Computed values

Crystal; Space group; System; Method; Remark; Result; observed
Ba2HfZrO6; P4/mmm, #123; O-site As (next to 2 Hf), site fraction 1/18; PBEsol; -; "c-axis lattice parameter 8.377 Å; average distance from the dopant site to its 2 nearest neighbors 2.544 Å; atomic volume change ΔΩ/Ω0 4.846 %"; -
rutile-type ZrO2; -; O-site F, 25% F doping, +1% biaxial strain in the (001) plane; PBEsol; doubtful; c-axis lattice parameter 3.267 Å; -
ordered Si1.5Ge0.5C; I-4m2, #119; C-site P, site fraction 1/10; PBEsol; -; "c-axis lattice parameter 14.81 Å; average distance from the dopant site to its 4 nearest neighbors 2.273 Å; atomic volume change ΔΩ/Ω0 4.073 %"; -
BN; P-6m2, #187; -; rVV10; doubtful; c-axis lattice parameter 6.578 Å; a = 2.504, c = 6.661 Å (α, hexagonal)
Sn; P63/mmc, #194; substitutional Sb dopant (site 1 of 2), doped with 12.5% antimony; PBEsol; doubtful; c-axis lattice parameter 15.09 Å; -
BaAl2TiO6; R-3, #148; -; PBE; doubtful; c-axis lattice parameter 18.99 Å; -
MoSiC2; P-4m2, #115; C-site B, doped with 25% boron; r²SCAN; -; "c-axis lattice parameter 4.759 Å; average distance from the dopant site to its 4 nearest neighbors 2.095 Å; atomic volume change ΔΩ/Ω0 3.711 %"; -
Cd2Hg5Te7; R3m, #160; Hg-site In (site 3 of 5), doped with 20% indium; PBEsol; doubtful; c-axis lattice parameter 79.13 Å; -